O vacancy near the SiO2/GaN interface, polar faces of GaN, 1.1 Å into the amorphous SiO2 from interface 2, the N face, (000-1), of GaN against SiO2, total charge 0, reaction: Si-Si + HF → Si-F + H-Si by hybrid DFT (HSE06) (remark: one path at one site in one model; more than one step, with one saddle converged; not checked against measurements) → ETS relative to neutral site + HF(g) 1.73 eV
a regular Al-O bond near the interface of Al2SiO5 on GaN(0001), 1.4 Å into the amorphous Al2SiO5 from interface 1, the Ga face, (0001), of GaN against Al2SiO5, total charge 0, reaction: among the atoms of Al-O + HF, a step that breaks O-H, O-Al, O-Al, Al-F, Al-O and Al-F and forms O-H, Al-O, Al-F and Al-O by HISS (remark: one path at one site in one model; a more direct path may be much lower; an end point may not be fully relaxed; more than one step, with one saddle converged; not checked against measurements) → ETS relative to neutral site + HF(g) 1.54 eV